Calculated properties

formula, system, theory, remark, result
otherwise chlorine-terminated Si(001) 2x1 surface, "reaction SiHCl3(g) → SiHCl2* + Cl* (dissociative adsorption) at the two atoms of one dimer (bare Si and bare Si), 2.36 nm² surface cell", transition-state theory on HSE06-D3(BJ)//r2SCAN+rVV10, r2SCAN+rVV10 missed its lab check on barriers, common logarithm of the rate constant in s⁻¹ for the adsorbed reactant to cross the barrier at 800 °C 10.9; common logarithm of the rate constant in s⁻¹ for the adsorbed reactant to cross the barrier at 1000 °C 11.1
(101)-oriented alpha-cristobalite SiO2 with a silanol number of 4.9 OH/nm2 (all single silanols), "reaction O-H* + TiBr4 → O-TiBr3* + HBr (first ligand exchange), 1.63 nm² supercell", transition-state theory on HSE06-D3(BJ)//r2SCAN+rVV10 with a ωB97M-V cluster correction, r2SCAN+rVV10 missed its lab check on barriers, lg(k/s⁻¹) for passage over the barrier from the adsorbed state at 300 °C 6.5; lg(k/s⁻¹) for passage over the barrier from the adsorbed state at 400 °C 7.3
otherwise hydrogen-terminated Si(001) 2x1 surface, "reaction Si3H8(g) → Si2H5* + SiH3* (dissociative adsorption; Si2H5 goes to the Si atom and SiH3 to the Ge atom) at neighbouring atoms of two dimers in one row (bare Si and bare Ge), 2.36 nm² surface cell", transition-state theory on r2SCAN+rVV10, this method missed its lab check on barriers; a lower path may exist, common logarithm of the rate constant in s⁻¹ for the adsorbed reactant to cross the barrier at 800 °C 10.6; common logarithm of the rate constant in s⁻¹ for the adsorbed reactant to cross the barrier at 1000 °C 10.8